| Compound | Case | Method | Length of the newly formed Sc–Cl bond in the first product [Å] | Sc–Cl Mayer bond order in the first product (new bond) | Sc Hirshfeld charge (first product) [e] | Length of the newly formed H–O bond in the second product [Å] | H-O Mayer BO (bond formed, product 2) |
|---|---|---|---|---|---|---|---|
| the gas-phase protolysis Sc(acac)3 + HCl → Sc(acac)2Cl + Hacac | Hacac: acetylacetone (enol), acac: acetylacetonate | ωB97X-D3(BJ) | 2.32 | 0.95 | 0.55 | 1.01 | 0.86 |